First-principles data

Within MACE-MPA-0 (machine-learned potential), Li2MgBr4 (Cmmm, no. 65) (+0.75% shear strain between [100] and [001]) is found to have an E(ε) − E(0) of 0.035 meV/atom and a shear stress σ_s of 0.062 GPa.
Within EAM (force field), PtPd2 (P-3m1) (+3% biaxial strain in the (0001) plane) is found to have an E(ε) − E(0) of 25.01 meV/atom and an avg. in-plane stress (+ = tension) of 8.182 GPa.
Within DFT (PBEsol), wurtzite MgSe (P63mc) (+0.75% biaxial strain in the (11-20) plane) is found to have an E(ε) − E(0) of 0.579 meV/atom and an avg. in-plane stress (+ = tension) of 0.478 GPa.
Within rev-vdW-DF2, Li2InGaSe4 (I-4, no. 82) (+2% uniaxial strain along [001]) is found to have an E(ε) − E(0) of 0.736 meV/atom and an applied uniaxial stress (σ > 0 for tension) of 0.495 GPa.
WMo2Se2Te4 (P3m1, no. 156) (-2% biaxial strain in the (0001) plane) was studied in rVV10, where its E(ε) − E(0) equals 10.16 meV/atom and its avg. in-plane stress (+ = tension) equals -3.313 GPa.
Within DFT (r2SCAN), MgZnSn2As4 (I-4, no. 82) (-1% biaxial strain in the (100) plane) is found to have an E(ε) − E(0) of 1.334 meV/atom and an avg. in-plane stress (+ = tension) of -0.817 GPa.
Within Stillinger-Weber (force field), ZnHgTe2 (P3m1, no. 156) (-3% biaxial strain in the (11-20) plane) is found to have an E(ε) − E(0) of 13.35 meV/atom and an avg. in-plane stress (+ = tension) of -2.344 GPa.
body-centered tetragonal zinc(II) oxide (+1.6% uniaxial strain along [001]) was studied in DFT (r2SCAN), where its E(ε) − E(0) equals 1.169 meV/atom and its applied uniaxial stress (σ > 0 for tension) equals 1.804 GPa.
Within DFT (r2SCAN), Sc2AlGaN4 (C2/m) (+2.4% biaxial strain in the (001) plane, other dimensions held) is found to have an E(ε) − E(0) of 18.51 meV/atom and an avg. in-plane stress (+ = tension) of 11.50 GPa.
Sc2GaN3 (I4/mmm, no. 139) (+1% biaxial strain in the (001) plane) was studied in DFT (r2SCAN), where its E(ε) − E(0) equals 2.318 meV/atom and its avg. in-plane stress (+ = tension) equals 3.537 GPa.
Within AM05, CdZnIn4O8 (R3m) (+1.6% biaxial strain in the (0001) plane, other dimensions held) is found to have an E(ε) − E(0) of 7.503 meV/atom and an avg. in-plane stress (+ = tension) of 4.927 GPa.
Within GFN1-xTB (tight binding), In2AlGaP3As (Cm, no. 8) (+1% biaxial strain in the (010) plane) is found to have an E(ε) − E(0) of 1.745 meV/atom and an avg. in-plane stress (+ = tension) of 1.191 GPa.
Within HISS+SOC, Hf2Ge (I4/mcm, no. 140) (+4.5% uniaxial strain along [100]) is found to have an E(ε) − E(0) of 27.25 meV/atom and an applied uniaxial stress (σ > 0 for tension) of 10.16 GPa.
Mg4ZnSe5 (R3m) (+1.5% uniaxial strain along [1-100]) was studied in DFT (PBEsol), where its E(ε) − E(0) equals 0.860 meV/atom and its applied uniaxial stress (σ > 0 for tension) equals 0.734 GPa.
zinc-blende ZnS (F-43m, no. 216) (+2% uniaxial strain along [001]) was studied in DFT (r2SCAN), where its E(ε) − E(0) equals 1.486 meV/atom and its applied uniaxial stress (σ > 0 for tension) equals 1.246 GPa.
Within DFT (PBEsol), sinoite (disilicon dinitride oxide) (-1.5% uniaxial strain along [001]) is found to have an E(ε) − E(0) of 2.635 meV/atom and an applied uniaxial stress (σ > 0 for tension) of -4.454 GPa.
Ti6IrBi (Pm-3, no. 200) (+1.5% biaxial strain in the (001) plane, other dimensions held) was studied in HISS, where its E(ε) − E(0) equals 8.752 meV/atom and its avg. in-plane stress (+ = tension) equals 5.360 GPa.
ceria (cerium(IV) oxide) (Fm-3m, no. 225) (-1.5% biaxial strain in the (110) plane) was studied in DFT (r2SCAN), where its E(ε) − E(0) equals 5.652 meV/atom and its avg. in-plane stress (+ = tension) equals -4.576 GPa.
MgAg2Al2 (C2/m, no. 12) (+3.6% biaxial strain in the (001) plane) was studied in DFT-LDA (remark: doubtful), where its E(ε) − E(0) equals 14.16 meV/atom.
Mg2ZnAs2 (P3m1, no. 156) (-1.5% biaxial strain in the (0001) plane) was studied in DFT-LDA, where its E(ε) − E(0) equals 4.243 meV/atom and its avg. in-plane stress (+ = tension) equals -2.396 GPa.
Tl2VF6 (Fm-3m, no. 225) (+1.6% uniaxial strain along [111], other dimensions held) was studied in MACE-MPA-0 (machine-learned potential), where its E(ε) − E(0) equals 0.523 meV/atom and its applied uniaxial stress (σ > 0 for tension) equals 0.494 GPa.
NaCuC2 (P4/mmm) (+2% biaxial strain in the (110) plane, other dimensions held) was studied in PET-OMAD-S (machine-learned potential), where its E(ε) − E(0) equals 10.18 meV/atom and its avg. in-plane stress (+ = tension) equals 4.538 GPa.
scandium dioxide (C2/m, no. 12) (+3% uniaxial strain along [100], other dimensions held) was studied in optB88-vdW, where its E(ε) − E(0) equals 9.311 meV/atom and its applied uniaxial stress (σ > 0 for tension) equals 9.666 GPa.
Within PET-OMat-S (machine-learned potential), HfAu4 (I4/m, no. 87) (+0.5% uniaxial strain along [001]) is found to have an E(ε) − E(0) of 0.066 meV/atom and an applied uniaxial stress (σ > 0 for tension) of 0.235 GPa.
wurtzite indium(III) phosphide (P6_3mc, no. 186) (-0.8% uniaxial strain along [11-20]) was studied in DFT (r2SCAN), where its E(ε) − E(0) equals 0.481 meV/atom and its applied uniaxial stress (σ > 0 for tension) equals -0.752 GPa.
Within DFT (PBEsol), Pt5Au (P4/mmm, no. 123) (+2.4% biaxial strain in the (001) plane) (remark: doubtful) is found to have an E(ε) − E(0) of 8.242 meV/atom.
Within DFT (r2SCAN), GeSi10C (P3m1, no. 156) (+0.75% biaxial strain in the (11-20) plane) is found to have an E(ε) − E(0) of 1.298 meV/atom and an avg. in-plane stress (+ = tension) of 1.565 GPa.
Within Stillinger-Weber (force field), Zn2SSe (P-4m2, no. 115) (+1.6% biaxial strain in the (001) plane) is found to have an E(ε) − E(0) of 3.432 meV/atom and an avg. in-plane stress (+ = tension) of 1.595 GPa.
Within Tersoff (force field), SiGe (R-3m, no. 166) (+1.5% biaxial strain in the (0001) plane, other dimensions held) is found to have an E(ε) − E(0) of 6.324 meV/atom and an avg. in-plane stress (+ = tension) of 3.077 GPa.
Within rigid-ion Morse (force field), calcium magnesium oxide (Pmmn, no. 59) (+2.4% biaxial strain in the (001) plane, other dimensions held) is found to have an E(ε) − E(0) of 12.20 meV/atom and an avg. in-plane stress (+ = tension) of 6.584 GPa.
delafossite ScCuO2 (R-3m, no. 166) (-3.6% uniaxial strain along [0001], other dimensions held) was studied in DFT (r2SCAN), where its E(ε) − E(0) equals 22.31 meV/atom and its applied uniaxial stress (σ > 0 for tension) equals -15.52 GPa.
Ru4Al3In9 (P1) (+2.4% biaxial strain in the (001) plane) was studied in SevenNet-l3i5 (machine-learned potential), where its E(ε) − E(0) equals 8.068 meV/atom and its avg. in-plane stress (+ = tension) equals 2.388 GPa.